Calculated properties

formula, space group, functional, V0 (RPA) [Å³ per atom]
U4Co3Ni, Pmm2, the RPA on the volume (on r2SCAN's orbitals), 16.86
La3YO6, C2/m, the RPA on the volume (on r2SCAN's orbitals), 15.86